| Formula | Space group | Case | Theory | Result |
|---|---|---|---|---|
| TiSe2 (titanium selenide) | - | atomically thin sheet | revPBE | calculated bandgap 0.00 eV |
| ordered AlAs0.5Sb0.5 | No. 160 | +1% uniaxial strain along [11-20] | DFT (r2SCAN) | calculated direct band gap 0.814 eV |